Simulation summary

BSeF (Amm2) | r2SCAN+D3(BJ) | CBM effective mass 0.61 m₀
orthorhombic InCu₅Sn₂ (Amm2) | DFT (r2SCAN) | V/N 16.2 Å³/atom
orthorhombic WPt (Pmma) | vdW-DF2 | electronic density of states near the Fermi level (within about 0.2 eV) 0.748 states/eV per atom | mean Fermi velocity ⟨vF⟩ 3.680 10⁵ m/s
tetragonal BeMgGeTe₄ (I4̄) | PET-MAD-S 1.6 (machine-learned potential) | single-crystal elastic constant C44 26.80 GPa | Poisson's ratio (Voigt–Reuss–Hill average) 0.264 | polycrystalline P-wave velocity 3.408 km/s | polycrystalline transverse sound velocity 1.929 km/s | Debye characteristic temperature from elastic data 204.5 K
triclinic AgCuCdSnSeS₃ (P1), -1.5% biaxial strain in the (010) plane | hybrid DFT (HSE06) | computed Eg 1.13 eV
monoclinic InAl₂P₂Bi (Cm) | PET-OMAD-S (machine-learned potential) | V/N 25.2 Å³/atom
Al2PAs (P3m1) | DFT-LDA | V/N 21.1 Å³/atom
orthorhombic ZrWN (Imma) | hybrid DFT (HSE06) | electronic density of states near the Fermi level (within about 0.2 eV) 0.320 states/eV per atom